At the GGA-PBEsol level, ZrCuGe (P4/nmm, tetragonal) shows a volume per atom of 15.9 Å3/atom.